Simulation summary

crystal  space group  system  method  density of states within about 0.2 eV of the Fermi level [states/eV per atom]
C3Si7  Imm2  at 4 GPa  DFT-LDA  0.203